Relaxed structures from a DFT study of a Ga vacancy near the interface of SiO2 on the polar faces of Al0.25Ga0.75N

They can include metastable forms and reference structures, such as a clean host or a free molecule. Learned potentials proposed many of the starting structures, and made any amorphous part.

A periodic cell (Al20Ga58H6N75O73Si33, net moment 1 μB), relaxed in r2SCAN:
265
Lattice="11.4786 0 0 -0.4415 11.4701 0 0.8757 -0.6175 24.9292" pbc="T T T"
N 5.008 10.835 0.209
N 8.641 7.135 0.484
N 5.64 7.757 0.531
N 9.432 4.115 0.666
N 6.243 4.877 0.722
N 0.213 6.46 0.686
N 3.871 10.821 0.709
N 7.245 1.885 0.807
N 3.268 5.816 0.842
N 7.89 10.281 0.797
N 1.83 0.407 0.936
N 10.406 1.099 0.926
N 1.06 3.387 0.854
N 10.844 9.538 0.896
N 4.113 2.679 1
Ga 8.067 5.391 1.245
Ga 6.935 0.05 1.312
Ga 11.178 4.707 1.334
Ga 10.352 7.699 1.292
Ga 7.205 8.483 1.281
Ga 9.042 2.365 1.398
Al 5.059 6.24 1.399
Al 1.128 10.035 1.384
Al 0.585 1.662 1.504
Ga 5.918 3.151 1.476
Ga 2.798 4.024 1.464
Ga 1.883 7.13 1.488
Al 9.555 10.819 1.465
Ga 3.585 0.921 1.579
N 6.772 0.087 3.246
N 8.052 5.443 3.229
N 7.179 8.48 3.244
N 8.98 2.393 3.338
N 11.181 4.695 3.286
N 5.033 6.222 3.302
N 10.3 7.716 3.257
N 1.114 10.007 3.294
N 9.456 10.79 3.33
N 0.628 1.66 3.361
N 5.923 3.21 3.394
N 2.82 4.02 3.394
N 1.961 7.006 3.422
N 3.705 0.899 3.459
N 4.12 9.223 3.519
Ga 9.402 4.201 3.929
Al 6.337 4.981 3.931
Ga 8.521 7.226 3.901
Al 5.425 8.014 3.905
Ga 10.794 9.499 3.916
Ga 7.658 10.263 3.918
Ga 4.575 10.983 3.948
Ga 1.925 0.338 3.991
Ga 10.325 1.121 3.96
Ga 7.209 1.864 3.963
Ga 4.143 2.701 4.017
Ga 1.042 3.452 3.984
Al 3.296 5.763 3.969
Ga 0.156 6.469 3.96
Al 2.422 8.783 3.977
N 6.348 4.963 5.83
N 5.462 7.999 5.84
N 1.933 0.35 5.911
N 10.325 1.116 5.891
N 7.203 1.838 5.903
N 4.131 2.675 5.944
N 1.005 3.453 5.913
N 9.454 4.21 5.88
N 3.256 5.76 5.867
N 0.184 6.44 5.915
N 8.54 7.242 5.861
N 2.379 8.739 5.915
N 10.773 9.515 5.856
N 7.627 10.313 5.88
N 4.621 11.043 5.941
Al 4.161 9.257 6.425
Al 6.776 0.093 6.513
Ga 3.719 0.851 6.517
Ga 0.615 1.636 6.523
Ga 8.985 2.4 6.476
Ga 5.921 3.19 6.523
Ga 2.79 3.973 6.506
Al 11.185 4.691 6.498
Ga 8.095 5.463 6.536
Ga 5.042 6.243 6.543
Al 1.935 6.981 6.472
Ga 10.307 7.743 6.498
Ga 7.194 8.503 6.527
Ga 1.052 10.031 6.519
Ga 9.43 10.784 6.475
N 6.782 0.113 8.41
N 8.986 2.388 8.398
N 2.816 3.919 8.437
N 11.187 4.663 8.379
N 1.937 6.947 8.374
N 10.286 7.771 8.443
N 4.199 9.231 8.374
N 9.448 10.772 8.414
N 3.68 0.892 8.476
N 0.652 1.587 8.461
N 5.882 3.229 8.478
N 8.048 5.443 8.494
N 5.078 6.239 8.539
N 7.156 8.483 8.495
N 1.068 10.099 8.475
Ga 2.401 8.762 8.916
Ga 10.314 1.106 9.008
Al 4.128 2.679 8.972
Ga 0.123 6.461 8.976
Ga 7.672 10.284 9.031
Ga 4.574 11.037 9.033
Al 1.962 0.374 9.078
Ga 7.222 1.909 9.055
Ga 1.04 3.395 9.084
Ga 9.423 4.164 9.056
Ga 3.293 5.682 9.07
Ga 8.527 7.238 9.136
Ga 10.783 9.537 9.109
Al 6.336 4.952 9.171
Al 5.436 8.011 9.164
N 4.094 2.733 10.81
N 2.374 8.686 10.85
N 10.308 1.121 10.914
N 0.16 6.488 10.902
N 7.705 10.291 10.949
N 1.994 0.388 11.03
N 7.269 1.916 11.002
N 1.004 3.311 11.03
N 9.442 4.102 10.969
N 4.542 11.022 11.033
N 6.325 4.936 11.137
N 3.216 5.723 11.058
N 8.548 7.238 11.077
N 10.833 9.574 11.109
Al 1.887 6.957 11.183
N 5.356 8.077 11.166
Ga 6.799 0.113 11.538
Ga 3.807 0.996 11.499
Al 0.559 1.54 11.598
Al 9.029 2.368 11.595
Ga 5.834 3.085 11.601
Ga 11.208 4.676 11.559
Ga 1.19 10.039 11.578
Ga 9.444 10.831 11.563
Ga 2.761 3.896 11.694
Ga 8.171 5.407 11.699
Ga 7.228 8.536 11.702
Al 3.953 9.329 11.656
Ga 4.981 6.222 11.839
Ga 10.34 7.738 11.778
O 5.111 1.994 13.049
O 2.674 9.7 13.095
O 11.72 0.959 13.218
H 2.817 3.801 13.214
O 6.949 -0.078 13.309
O 9.31 2.131 13.291
O 11.399 5.145 13.3
H 10.543 7.855 13.292
O 8.7 5.257 13.418
O 7.55 8.9 13.47
O 4.968 6.082 13.676
O 9.095 11.034 13.776
Si 10.302 1.08 13.995
Si 7.514 10.395 14.049
Si 10.092 5.242 14.223
Si 5.232 2.297 14.648
Si 2.983 9.297 14.678
O 6.394 3.446 14.798
O 3.274 7.722 14.761
O 4.353 10.108 14.88
Si 4.147 6.372 15.032
O 3.748 2.711 15.145
O 10.093 6.557 15.211
O 10.171 4.007 15.261
O 3.017 5.23 15.324
O 10.638 1.461 15.531
O 5.671 1.053 15.563
O 6.905 10.444 15.561
O 1.176 3.237 15.719
O 1.795 9.622 15.729
Si 5.374 10.943 15.812
Si 2.716 3.729 15.854
O 7.752 5.572 15.935
Si 11.087 2.956 16.038
Si 7.136 4.058 16.11
Si 8.931 6.663 16.311
O 5.062 6.567 16.403
O 8.551 8.246 16.52
O 10.789 9.693 16.539
O 8.155 2.988 16.775
Si 0.838 9.413 17.032
O 5.947 4.243 17.204
Si 9.377 9.406 17.306
O 4.851 10.621 17.299
O 3.037 3.694 17.424
O 10.654 3.069 17.608
O 8.519 10.753 17.612
Si 5.596 5.735 17.725
O 0.929 7.912 17.694
O 9.462 6.195 17.773
Si 9.1 2.958 18.106
O 1.279 10.524 18.15
O 6.919 6.255 18.564
Si 3.103 4.588 18.747
Si 5.312 -0.294 18.806
O 1.794 5.547 18.804
O 4.386 5.583 18.783
O 9.829 8.921 18.793
Si 8.411 0.063 18.944
O 8.949 1.576 18.913
O 4.401 1.037 18.988
Si 8.446 5.77 18.962
Si 1.331 7.078 19.045
O 6.827 0.116 19.106
O 8.603 4.157 19.095
O 2.611 7.885 19.623
Si 1.521 -0.36 19.661
O 4.378 9.923 19.721
O 1.988 1.171 19.855
O 3.26 3.459 19.894
Si 3.456 1.858 20.038
O 11.607 6.948 20.137
Si 9.856 9.836 20.138
O 11.024 10.947 20.102
O 8.498 10.695 20.236
O 8.958 6.469 20.325
Si 3.158 9.157 20.434
O 1.959 10.209 20.681
Si 10.268 7.135 21.015
O 10.051 8.724 21.277
O 4.15 1.693 21.482
O 3.565 8.619 21.904
O 6.017 -0.101 22.112
O 10.323 6.466 22.531
Si 5.2 1.195 22.592
O 6.11 8.213 22.848
O 1.373 7.307 22.945
Ga 6.234 10.013 23.112
O 6.03 2.464 23.235
Si 2.709 8.152 23.18
O 8.828 3.789 23.288
O 11.534 4.211 23.293
O 7.762 6.047 23.281
O 7.902 10.711 23.338
O 1.699 0.476 23.372
O 10.425 1.796 23.362
O 2.821 4.797 23.351
O 5.483 5.555 23.426
O 8.769 8.24 23.54
Ga 1.15 5.597 23.632
O 10.492 10.208 23.628
Ga 7.075 3.963 23.718
Si 9.21 6.707 23.684
O 4.245 0.52 23.779
Si 10.285 3.333 23.779
Si 6.437 6.955 23.769
Ga 11.448 0.453 23.887
O 2.416 9.536 24.032
Si 9.001 9.763 23.966
Si 2.88 -0.265 24.126
Si 3.977 5.586 24.08
O 3.665 7.213 24.134
H 8.124 1.272 24.712
H 1.982 2.772 24.759
H 11.673 9.002 24.804
H 5.02 2.043 24.912

A periodic cell (Al20Ga58H6N75O73Si33, charge -1, net moment 2 μB), relaxed in r2SCAN:
265
Lattice="11.4786 0 0 -0.4415 11.4701 0 0.8757 -0.6175 24.9292" pbc="T T T"
N 8.552 7.227 0.539
N 9.455 4.107 0.691
N 0.243 6.471 0.706
Si 4.241 9.198 0.673
N 1.091 3.328 0.844
N 6.262 4.933 0.793
N 3.32 5.718 0.785
N 1.961 0.284 0.882
N 10.442 1.05 0.919
N 7.255 1.856 0.876
N 10.887 9.527 0.908
N 7.808 10.296 0.874
N 4.175 2.609 0.956
N 5.392 8.03 1.126
Ga 8.076 5.406 1.243
N 4.628 10.886 1.156
Ga 11.218 4.684 1.322
Ga 10.34 7.684 1.285
N 2.655 8.836 1.281
Ga 6.87 0.056 1.45
Al 0.668 1.575 1.441
Ga 9.076 2.344 1.401
Ga 2.854 3.944 1.422
Al 5.042 6.231 1.416
Ga 2.009 7.014 1.435
Ga 7.212 8.486 1.372
Al 9.544 10.783 1.447
Ga 3.743 0.811 1.462
Ga 5.952 3.182 1.474
Al 1.199 9.971 1.466
N 0.668 1.611 3.321
N 11.21 4.66 3.286
N 8.081 5.423 3.263
N 10.325 7.69 3.274
N 7.246 8.466 3.348
N 9.471 10.764 3.332
N 6.834 0.081 3.39
N 3.736 0.852 3.404
N 9.023 2.369 3.354
N 5.951 3.176 3.417
N 2.846 3.964 3.378
N 5.031 6.157 3.357
N 1.979 6.937 3.414
N 1.085 9.985 3.367
N 4.152 9.219 3.654
Ga 10.365 1.09 3.942
Ga 1.068 3.407 3.949
Ga 9.433 4.182 3.923
Al 6.358 4.945 3.937
Ga 0.185 6.434 3.943
Ga 8.565 7.187 3.936
Al 5.494 7.932 3.858
Al 2.381 8.722 3.922
Ga 10.787 9.474 3.937
Ga 1.958 0.312 3.975
Ga 7.258 1.874 3.999
Ga 4.166 2.658 3.988
Al 3.301 5.704 3.977
Ga 7.707 10.242 3.982
Ga 4.621 11.043 4.003
N 5.462 7.987 5.829
N 1.956 0.332 5.909
N 10.346 1.091 5.89
N 7.224 1.828 5.944
N 4.146 2.639 5.937
N 1.019 3.422 5.899
N 9.474 4.187 5.89
N 6.366 4.942 5.85
N 3.263 5.72 5.883
N 0.196 6.417 5.921
N 8.556 7.214 5.902
N 2.404 8.708 5.896
N 10.778 9.489 5.885
N 7.652 10.294 5.941
N 4.631 11.013 5.973
Al 6.799 0.079 6.531
Ga 3.724 0.834 6.53
Ga 0.631 1.615 6.515
Ga 9.013 2.382 6.483
Ga 5.93 3.173 6.528
Ga 2.8 3.934 6.498
Al 11.204 4.666 6.491
Ga 8.113 5.433 6.547
Ga 5.048 6.219 6.528
Al 1.946 6.95 6.461
Ga 10.323 7.715 6.51
Ga 7.205 8.478 6.53
Al 4.168 9.225 6.45
Ga 1.071 10.006 6.494
Ga 9.454 10.767 6.501
N 6.786 0.099 8.43
N 8.998 2.375 8.411
N 2.82 3.897 8.439
N 11.198 4.641 8.383
N 1.945 6.93 8.374
N 4.204 9.213 8.389
N 9.458 10.76 8.441
N 3.685 0.873 8.492
N 0.658 1.571 8.463
N 5.883 3.216 8.49
N 8.057 5.425 8.513
N 5.084 6.227 8.539
N 10.293 7.753 8.459
N 7.158 8.467 8.508
N 1.077 10.08 8.464
Ga 2.402 8.743 8.914
Ga 10.323 1.097 9.015
Al 4.133 2.665 8.977
Ga 0.13 6.44 8.973
Ga 7.676 10.266 9.038
Ga 4.581 11.02 9.038
Al 1.958 0.352 9.072
Ga 7.229 1.902 9.059
Ga 1.046 3.376 9.092
Ga 9.433 4.151 9.067
Ga 3.3 5.663 9.06
Ga 8.531 7.225 9.143
Ga 10.796 9.519 9.108
Al 6.34 4.941 9.174
Al 5.442 7.991 9.173
N 4.091 2.718 10.817
N 2.374 8.672 10.846
N 10.306 1.117 10.924
N 0.162 6.477 10.901
N 1.976 0.372 11.025
N 7.269 1.913 11.007
N 1 3.298 11.046
N 9.443 4.098 10.987
N 7.702 10.286 10.962
N 4.54 11.012 11.046
N 6.323 4.935 11.143
N 3.22 5.708 11.055
N 8.546 7.24 11.088
N 10.836 9.565 11.112
Al 1.89 6.942 11.17
N 5.355 8.073 11.174
Ga 6.8 0.115 11.547
Ga 3.782 0.975 11.456
Ga 9.447 10.823 11.542
Al 0.551 1.525 11.616
Al 9.026 2.362 11.606
Ga 5.835 3.086 11.61
Ga 11.21 4.671 11.575
Ga 1.188 10.022 11.595
Ga 2.762 3.885 11.701
Ga 8.169 5.408 11.704
Ga 7.227 8.536 11.725
Al 3.947 9.316 11.652
Ga 4.98 6.219 11.845
Ga 10.343 7.728 11.777
O 5.137 2.086 13.082
O 2.613 9.707 13.078
O 11.698 0.927 13.23
H 2.811 3.807 13.222
O 6.944 -0.048 13.318
O 9.308 2.128 13.301
O 11.387 5.192 13.305
H 10.544 7.864 13.29
O 8.689 5.309 13.428
O 7.512 8.922 13.496
O 4.96 6.127 13.686
O 9.062 11.043 13.871
Si 10.287 1.077 14.026
Si 7.477 10.415 14.087
Si 10.082 5.297 14.232
Si 5.242 2.413 14.668
Si 2.954 9.377 14.672
O 6.378 3.583 14.816
O 3.334 7.824 14.775
O 4.263 10.296 14.812
Si 4.148 6.441 15.043
O 3.758 2.806 15.185
O 10.157 4.05 15.248
O 10.087 6.605 15.229
O 2.989 5.32 15.312
O 10.647 1.511 15.544
O 5.724 1.173 15.568
O 6.806 10.46 15.579
O 1.169 3.302 15.699
O 1.772 9.659 15.734
Si 5.303 11.054 15.793
Si 2.699 3.82 15.861
O 7.728 5.685 15.948
Si 11.084 3.014 16.033
Si 7.118 4.173 16.133
Si 8.918 6.76 16.32
O 5.044 6.622 16.424
O 8.548 8.351 16.479
O 10.783 9.782 16.503
O 8.155 3.107 16.767
Si 0.809 9.458 17.035
O 5.939 4.323 17.244
O 4.68 10.765 17.247
Si 9.369 9.517 17.265
O 2.979 3.814 17.436
O 8.536 10.886 17.532
O 10.654 3.162 17.602
O 0.837 7.948 17.677
Si 5.56 5.808 17.767
O 9.421 6.323 17.797
Si 9.097 3.077 18.099
O 1.257 10.552 18.164
O 6.881 6.343 18.597
Si 5.262 -0.21 18.774
Si 3.035 4.679 18.781
O 4.328 5.666 18.802
O 9.789 9.045 18.759
O 6.801 0.189 18.931
Si 8.386 0.18 18.856
O 8.92 1.689 18.882
O 1.712 5.62 18.869
Si 8.419 5.88 18.997
O 4.391 1.12 19.094
O 8.603 4.266 19.092
Si 1.237 7.16 19.065
O 2.546 7.976 19.542
O 4.383 9.944 19.619
Si 1.518 -0.318 19.676
O 1.94 1.229 19.834
O 3.197 3.531 19.906
O 11.465 -0.47 20.124
Si 3.385 1.934 20.096
Si 9.798 9.956 20.108
O 11.525 7.121 20.172
O 8.454 10.839 20.167
O 8.925 6.564 20.36
Si 3.174 9.194 20.371
O 2.011 10.28 20.675
Si 10.189 7.289 21.088
O 9.885 8.873 21.267
O 3.969 1.784 21.59
O 5.921 -0.007 21.747
O 3.686 8.564 21.763
Si 5.135 1.197 22.535
O 10.239 6.8 22.635
O 1.499 7.167 22.788
Si 2.868 7.965 23.041
Ga 5.936 10.302 23.007
O 5.383 4.759 23.232
O 10.884 1.933 23.303
O 6.056 2.204 23.342
O 11.184 4.519 23.296
O 7.869 5.73 23.316
O 1.704 0.224 23.371
O 8.679 3.227 23.456
O 2.686 4.553 23.475
Ga 1.142 5.56 23.633
O 8.344 8.254 23.589
O 10.19 10.236 23.616
O 7.571 10.761 23.568
O 4.348 0.206 23.672
Ga 7.047 4.082 23.68
Si 8.982 6.748 23.693
Si 10.239 3.316 23.787
O 3.846 6.897 23.79
Ga 11.446 0.37 23.88
Si 4.065 5.256 23.921
O 2.475 9.342 23.879
O 5.248 9.023 24.019
Si 8.729 9.75 24.034
Si 2.929 -0.499 24.056
H 2.023 2.766 24.749
H 8.087 1.275 24.78
H 11.767 8.953 24.813
H 5.195 2.034 24.856

A periodic cell (Al20Ga58H6N75O73Si33, charge -1, net moment 2 μB), relaxed in r2SCAN:
265
Lattice="11.4786 0 0 -0.4415 11.4701 0 0.8757 -0.6175 24.9292" pbc="T T T"
N 8.557 7.234 0.548
Si 4.259 9.344 0.6
N 9.461 4.114 0.689
N 0.251 6.475 0.704
N 1.099 3.333 0.848
N 6.266 4.932 0.794
N 3.323 5.71 0.78
N 1.974 0.29 0.884
N 10.458 1.059 0.924
N 7.271 1.863 0.882
N 10.903 9.534 0.914
N 7.822 10.309 0.887
N 4.182 2.61 0.961
N 5.398 8.059 1.055
N 4.643 10.92 1.15
Ga 8.082 5.406 1.243
N 2.679 8.846 1.207
Ga 11.226 4.686 1.322
Ga 10.355 7.692 1.286
Ga 6.832 0.058 1.446
Al 0.686 1.578 1.446
Ga 9.083 2.346 1.404
Ga 2.863 3.933 1.429
Al 5.038 6.203 1.406
Ga 2.021 7.015 1.413
Ga 7.266 8.514 1.395
Ga 3.794 0.785 1.46
Ga 5.959 3.174 1.475
Al 1.21 9.991 1.473
Al 9.556 10.796 1.452
N 0.681 1.618 3.325
N 11.224 4.671 3.287
N 8.093 5.432 3.262
N 5.049 6.191 3.338
N 10.334 7.701 3.274
N 9.492 10.768 3.338
N 6.867 0.097 3.402
N 3.74 0.871 3.415
N 9.039 2.381 3.357
N 5.962 3.188 3.42
N 2.861 3.979 3.382
N 1.994 6.96 3.395
N 7.237 8.471 3.353
N 1.117 9.984 3.368
N 4.17 9.189 3.626
Ga 10.379 1.1 3.945
Ga 9.448 4.189 3.925
Al 6.372 4.953 3.931
Ga 0.199 6.444 3.938
Ga 8.577 7.194 3.938
Al 5.509 7.936 3.943
Ga 10.808 9.483 3.939
Ga 4.636 11.031 3.927
Ga 1.981 0.325 3.978
Ga 7.272 1.88 4.002
Ga 4.177 2.66 3.992
Ga 1.082 3.415 3.951
Al 3.31 5.721 3.97
Al 2.402 8.726 3.959
Ga 7.72 10.264 3.986
N 6.375 4.956 5.846
N 1.966 0.338 5.913
N 10.36 1.1 5.894
N 7.238 1.841 5.949
N 4.16 2.651 5.942
N 1.031 3.432 5.9
N 9.486 4.198 5.892
N 3.278 5.734 5.876
N 0.214 6.427 5.917
N 8.57 7.224 5.901
N 5.48 7.991 5.865
N 2.421 8.717 5.909
N 10.797 9.498 5.886
N 7.669 10.297 5.945
N 4.644 11.014 5.946
Al 6.805 0.085 6.517
Ga 3.745 0.835 6.515
Ga 0.646 1.623 6.518
Ga 9.025 2.391 6.485
Ga 5.943 3.182 6.527
Ga 2.813 3.943 6.497
Al 11.218 4.676 6.491
Ga 8.124 5.443 6.547
Ga 5.059 6.22 6.548
Al 1.961 6.958 6.47
Ga 10.34 7.724 6.511
Ga 7.229 8.49 6.549
Al 4.185 9.244 6.46
Ga 1.084 10.019 6.505
Ga 9.469 10.777 6.503
N 6.797 0.107 8.423
N 9.011 2.383 8.413
N 2.831 3.908 8.438
N 11.21 4.652 8.383
N 1.958 6.94 8.378
N 4.217 9.224 8.397
N 9.472 10.768 8.444
N 3.699 0.882 8.484
N 0.672 1.58 8.466
N 5.896 3.226 8.489
N 8.068 5.435 8.513
N 5.095 6.234 8.548
N 10.307 7.762 8.461
N 7.172 8.475 8.518
N 1.091 10.089 8.472
Ga 2.415 8.753 8.922
Ga 10.337 1.105 9.018
Al 4.144 2.672 8.97
Ga 0.143 6.449 8.978
Ga 7.688 10.279 9.039
Ga 4.593 11.034 9.041
Al 1.976 0.364 9.077
Ga 7.24 1.908 9.054
Ga 1.058 3.386 9.091
Ga 9.445 4.159 9.066
Ga 3.31 5.671 9.068
Ga 8.546 7.232 9.148
Ga 10.809 9.528 9.114
Al 6.352 4.948 9.178
Al 5.454 8.001 9.179
N 4.101 2.729 10.811
N 10.318 1.125 10.926
N 0.174 6.485 10.907
N 2.386 8.681 10.854
N 1.993 0.385 11.031
N 7.277 1.921 11.006
N 1.01 3.308 11.045
N 9.453 4.106 10.985
N 7.714 10.294 10.963
N 4.551 11.023 11.047
N 6.332 4.942 11.146
N 3.23 5.718 11.06
N 8.559 7.246 11.092
N 10.848 9.574 11.117
Al 1.901 6.952 11.18
N 5.366 8.08 11.179
Ga 6.811 0.121 11.546
Ga 3.801 0.991 11.478
Ga 9.458 10.831 11.549
Al 0.563 1.535 11.617
Al 9.036 2.371 11.604
Ga 5.842 3.091 11.605
Ga 11.219 4.679 11.577
Ga 1.2 10.036 11.601
Ga 2.772 3.893 11.698
Ga 8.177 5.414 11.703
Ga 7.239 8.543 11.724
Al 3.959 9.329 11.655
Ga 4.989 6.226 11.849
Ga 10.355 7.738 11.783
O 5.12 2.065 13.069
O 2.613 9.728 13.082
O 11.707 0.942 13.234
H 2.822 3.811 13.219
O 6.95 -0.045 13.318
O 9.313 2.135 13.299
O 11.384 5.192 13.31
H 10.557 7.87 13.296
O 8.685 5.299 13.429
O 7.523 8.925 13.496
O 4.961 6.118 13.688
O 9.072 11.048 13.855
Si 10.292 1.085 14.023
Si 7.486 10.419 14.083
Si 10.076 5.293 14.234
Si 5.227 2.391 14.659
O 3.3 7.8 14.744
Si 2.948 9.363 14.671
O 6.367 3.558 14.805
O 4.283 10.244 14.819
Si 4.134 6.431 15.036
O 3.743 2.788 15.175
O 10.074 6.604 15.227
O 10.15 4.049 15.255
O 2.984 5.303 15.311
O 10.638 1.508 15.547
O 5.699 1.149 15.558
O 6.821 10.463 15.577
O 1.158 3.295 15.704
O 1.772 9.648 15.738
Si 5.308 11.031 15.793
Si 2.691 3.805 15.86
O 7.711 5.678 15.936
Si 11.072 3.011 16.04
Si 7.102 4.165 16.12
Si 8.902 6.753 16.315
O 5.022 6.629 16.419
O 8.536 8.344 16.483
O 10.774 9.775 16.502
O 8.138 3.104 16.765
Si 0.799 9.445 17.034
O 5.915 4.322 17.221
O 4.69 10.742 17.247
Si 9.362 9.508 17.269
O 2.974 3.793 17.434
O 8.53 10.877 17.54
O 10.636 3.155 17.606
O 0.812 7.93 17.665
Si 5.54 5.804 17.756
O 9.403 6.307 17.79
Si 9.076 3.07 18.099
O 1.249 10.536 18.166
O 6.862 6.335 18.586
Si 5.257 -0.227 18.775
Si 3.025 4.661 18.777
O 4.313 5.654 18.794
O 9.785 9.036 18.762
O 6.793 0.168 18.945
Si 8.378 0.168 18.865
O 8.9 1.682 18.882
O 1.698 5.6 18.859
Si 8.398 5.871 18.989
O 4.387 1.107 19.076
O 8.58 4.258 19.092
Si 1.219 7.14 19.052
O 2.528 7.965 19.512
O 4.364 9.933 19.623
Si 1.512 -0.332 19.678
O 1.947 1.21 19.843
O 3.192 3.516 19.904
O 11.457 -0.474 20.122
Si 3.393 1.919 20.093
Si 9.795 9.947 20.112
O 11.51 7.095 20.165
O 8.453 10.83 20.175
O 8.901 6.562 20.35
Si 3.154 9.171 20.361
O 1.992 10.254 20.678
Si 10.173 7.273 21.079
O 9.89 8.86 21.269
O 4.003 1.771 21.575
O 3.651 8.519 21.742
O 5.953 -0.034 21.778
Si 5.163 1.182 22.532
O 10.202 6.767 22.623
O 1.457 7.181 22.802
Si 2.849 7.951 23.035
Ga 5.942 10.283 23.067
O 5.367 4.744 23.223
O 10.863 1.923 23.309
O 6.075 2.205 23.336
O 11.196 4.511 23.288
O 1.713 0.215 23.368
O 8.686 3.272 23.436
O 7.808 5.765 23.379
O 2.667 4.516 23.479
Ga 1.143 5.557 23.63
O 8.357 8.268 23.607
O 10.21 10.235 23.629
O 7.591 10.774 23.574
O 4.355 0.203 23.665
Ga 7.033 4.069 23.674
Si 8.966 6.756 23.7
Si 10.243 3.319 23.785
O 3.782 6.854 23.791
Ga 11.46 0.373 23.885
Si 4.045 5.229 23.911
O 5.313 8.847 23.901
O 2.51 9.337 23.891
Si 8.743 9.766 24.046
Si 2.942 -0.496 24.062
H 8.095 1.271 24.787
H 2.036 2.775 24.753
H 11.78 8.965 24.819
H 5.197 2.031 24.863
